| compound | symmetry | theory | formation energy from the elements [eV atom⁻¹] |
|---|---|---|---|
| rhombohedral Sc2NbWC3H | R3m | r²SCAN | -0.64 |
| Hf2AlN | R-3m | r²SCAN | -1.10 |
| trigonal Ti4Al2O | P-3m1 | r²SCAN | -1.00 |
| hexagonal Hf4Ta2AlC5 | P63/mmc | r²SCAN | -0.90 |